Computed values

r2SCAN+rVV10 run on PtSiS (Pbca) finished: theoretical energy gap = 1.37 eV
r²SCAN run on Cu2BeSiSe4 (I-42m) finished: theoretical energy gap = 0.99 eV
DD-r2SCANH with spin-orbit coupling run on double perovskite Ba2ScNbO6 (Fm-3m) finished: theoretical energy gap = 4.94 eV
HSE06 run on KHg2AlTe4 (I222) finished: theoretical energy gap = 1.80 eV
HSE06 run on Cs3BaBiZrTe3 (P21/c) finished: theoretical energy gap = 1.86 eV
r2SCANh run on CaPbZrTiO6 (P2_1) finished: theoretical energy gap = 3.46 eV
HSE06 run on CuGeSiBAs4 (I-4) finished: theoretical energy gap = 0.39 eV
GW (G₀W₀@r2SCAN) run on MgAlSiP3 (C222) finished: theoretical energy gap = 2.26 eV